Simulation summary

Al₆NP₄As (space group P3m1), at 4 GPa by DFT (r2SCAN) => strong-absorption edge at α = 10 × 10⁴ cm⁻¹ 3.798 eV, optical reflectance for 589 nm light 24.81 %, refractive index n (λ = 589 nm) 2.983, k at 589 nm 0.071, refractive index n (λ = 193 nm) 1.943, k at 193 nm 2.779
LaSn₂BiO₆ (space group R-3) by DFT (r2SCAN) => orientationally averaged effective hole mass (harmonic average) 1.692 m₀